pristine tantalum (110) substrate, surface Ta atom (bonded to 2 H and 10 Ta, and to 2 C of the adsorbate; 0.2 Å above the adsorbate-free surface's top heavy atom) beside reacted MgCp2 (split into C10H8Mg (on Ta) and 2 × H (on Ta)), surface coverage 0.81 nm⁻² / PBEsol ΔSCF on r²SCAN+rVV10 geometries (remark: its lab check passed, but had no case like this; other products may be lower) / Ta 4f7/2 core-level binding energy relative to E_F (calibrated against one experimental peak): 22.33 eV / ΔE_B(Ta 4f7/2) relative to the substrate line: 0.77 eV